Calculated properties

When Ni₄SnSiO₈ [F-43m] (moments at tetrahedral angles) is calculated with LDA, the maximum site-projected spin moment is 1.480 μB and the energy measured from the state obtained with initially parallel spins is 21.88 meV per Ni atom.
We ran PBEsol on BaNb₃O₈ [C2/m] and found that its heat of formation is -2.75 eV atom⁻¹.
When Cd₃Be₅S₄Se₄ [P3m1] is calculated with PBEsol, the calculated minimum vertical band gap is 0.726 eV.
When ScSbSeTe₂ [R3m] is calculated with r²SCAN+D3(BJ), the electron effective mass m* is 0.97 m0.
When C34H28N4 [C2/m] (at 1.5 GPa) is calculated with r²SCANh, the calculated minimum vertical band gap is 1.561 eV.
We ran PBEsol on MgY₂Ni₉ [R3m] ((10-10)-plane biaxial strain: -1.5%) and found that its average DOS within approximately ±0.4 eV of the Fermi level is 1.003 states/eV per atom, its spin polarization around the Fermi energy is -14.43 %, its maximum site-projected spin moment is 0.215 μB, its energy relative to the unstrained structure is 4.853 meV atom⁻¹ and its average in-plane stress (σ_xx + σ_yy)/2 (tensile > 0) is -4.002 GPa.
We ran PBEsol on Cd₄MgS₄Te [Imm2] and found that its average volume per atom is 26.0 Å^3/atom.
When Ca₂ScFe₃O₈ [Cm] (cell parameters taken from Ca₂ScIn₃O₈) is calculated with r²SCAN, the calculated band-gap energy is 0.65 eV.